First-principles data

When a Zr4CAs(011) slab (Cmc21) is calculated with r2SCAN, the surface formation energy is 1.64 J m⁻². We ran r²SCAN+rVV10 on a Li3B13N14(001) slab (Pm) and found that its surface formation energy is 0.36 J m⁻². When the (10-12) surface of Zr3Ta2N4 (P63/mmc) is calculated with r2SCAN, the surface formation energy is 2.29 J m⁻². We ran r2SCAN on a Cu3MoAsSe3(10-11) slab (R3m) (remark: may be polar) and found that its surface formation energy is 0.59 J m⁻².